Simulation summary

Calculations on KPtAgH6 in P312 with r²SCAN shifted to the HSE06 gap yield a refractive index n (λ → ∞) of 1.98, an ion-clamped dielectric constant of 3.92, a refractive index at 589 nm of 2.06, a Δn (long-wavelength limit) of 0.233, a refractive-index anisotropy at 589 nm of 0.287 and a constringence of 17.
Calculations on C2H4Cl2 in Pnma with r²SCAN+rVV10 shifted to the HSE06 gap yield a refractive index along the a axis at 589 nm of 1.58, a nb(589 nm) of 1.74 and a refractive index along the c axis at 589 nm of 1.64.